Calculated properties

Conduction-band electrons in BaGa2SiS6 (space group #1) was studied in r²SCAN + SOC, where its highest power factor over relaxation time (300 K) equals 7.5 ×10¹⁰ W/(m K² s), its highest power factor over relaxation time (600 K) equals 21 ×10¹⁰ W/(m K² s) and its highest power factor over relaxation time (900 K) equals 36 ×10¹⁰ W/(m K² s).
In4SiS4 (space group #9) was studied in r²SCAN+rVV10 and r²SCAN, where its largest harvesting figure equals 1.4 GPa.
InAlS2 (space group #15) was studied in HSE06, where its electronic permittivity equals 8.36, its refractive index equals 2.89, its birefringence equals 1.037, its reflectance below the gap equals 0.236 and its electronic polarisability equals 16.1 Å³ per formula unit.
Cs3MnO3 (space group #2) was studied in PBEsol+U, where its highest polar longitudinal frequency equals 599 cm-1.
Pd3Te2 (space group #63) was studied in r²SCAN, where its plasma energy equals 4.8 eV, its root mean square Fermi speed equals 0.58 ×10⁶ m/s, its coupling weighted logarithmic mean phonon energy equals 8.7 meV, its coupling weighted root mean square phonon energy equals 10 meV, its lambda times mean square phonon energy equals 81 meV² and its phonon energy below which half of lambda lies equals 8.7 meV.
Conduction-band electrons in ferrielectric CIPS was studied in HSE06 + SOC, where its Seebeck coefficient at 600 K (doping 1e+18 per cm³) equals -462 μV/K, its Seebeck coefficient at 600 K (doping 1e+19 per cm³) equals -268 μV/K, its Seebeck coefficient at 600 K (doping 1e+20 per cm³) equals -107 μV/K and its Seebeck coefficient at 600 K (doping 1e+21 per cm³) equals -51 μV/K.
P-type conduction in cubic perovskite cesium tin bromide was studied in HSE06 + SOC, where its highest power factor over relaxation time (300 K) equals 0.80 ×10¹⁰ W/(m K² s), its highest power factor over relaxation time (600 K) equals 2.3 ×10¹⁰ W/(m K² s) and its highest power factor over relaxation time (900 K) equals 4.7 ×10¹⁰ W/(m K² s).
Within r²SCAN, Sr2CuO4 (space group #139) is found to have a resistivity at 300 K of 32.0 μΩ cm.
Within r²SCAN + SOC, p-type conduction in Sr2Ca2BiSbO (space group #107) (remark: The undoped crystal's own electrons and holes change the coefficient by 10 μV/K or more up to 10¹⁸ per cm³ at 900 K, and the second set's often at heavier doping and lower temperature too. Those values hang on the gap, and on giving electrons and holes the same relaxation time. r2SCAN usually makes a gap too narrow. HSE06 gives these bands a gap of 0.90 eV) is found to have a Seebeck coefficient at 900 K (doping 1e+18 per cm³) of 396 μV/K, a Seebeck coefficient at 900 K (doping 1e+19 per cm³) of 356 μV/K, a Seebeck coefficient at 900 K (doping 1e+20 per cm³) of 176 μV/K and a Seebeck coefficient at 900 K (doping 1e+21 per cm³) of 52 μV/K.
Within r²SCAN, Mg3N2 (space group R-3c) is found to have a rms displacement at 298 K (Mg, c) of 0.074 Å, a rms displacement at 298 K (Mg, perpendicular to c) of 0.071 Å, a rms displacement at 298 K (N, c) of 0.072 Å and a rms displacement at 298 K (N, perpendicular to c) of 0.067 Å.
CuAuF5 (space group C2/c) was studied in r²SCAN+rVV10 and HSE06, where its electronic permittivity equals 2.78, its ionic permittivity equals 2.49, its refractive index equals 1.67, its birefringence equals 0.226, its reflectance below the gap equals 0.062 and its electronic polarisability equals 8.09 Å³ per formula unit.
Nb3SBr7 (space group #156) was studied in r²SCAN+rVV10 and r²SCAN (remark: signs depend on the cell's orientation), where its piezoelectric stress coefficient (e15) equals 0.03 C/m², its piezoelectric stress coefficient (e22) equals 0.12 C/m², its piezoelectric stress coefficient (e31) equals -0.03 C/m² and its piezoelectric stress coefficient (e33) equals 0.22 C/m².
Within r²SCAN+U, MnFeTi(PO4)3 (space group R3c) (at 300 K) is found to have a cubic forces at classical thermal displacements percent of harmonic of 13, a four phonon percent of heat carrying phonons scattering of 19 and a tunnelling percent of conductivity of 27.
Within r²SCAN+U and HSE06, Mg4NiO5 (space group C2/m) is found to have a strongest infrared line of 401 cm-1, a strongest infrared line's intensity of 1265 km/mol, a total infrared intensity of 5868 km/mol and a highest polar longitudinal frequency of 701 cm-1.
CaWBO5 (space group #15) was studied in r²SCAN+U (remark: has imaginary modes), where its most imaginary phonon frequency equals -76 cm-1, its highest phonon frequency equals 998 cm-1 and its highest longitudinal phonon frequency at gamma equals 977 cm-1.
P-type conduction in Ba2LuBiO6 (space group #148) was studied in r²SCAN + SOC, where its Seebeck coefficient at 900 K (doping 1e+18 per cm³) equals 838 μV/K, its Seebeck coefficient at 900 K (doping 1e+19 per cm³) equals 640 μV/K, its Seebeck coefficient at 900 K (doping 1e+20 per cm³) equals 442 μV/K and its Seebeck coefficient at 900 K (doping 1e+21 per cm³) equals 243 μV/K.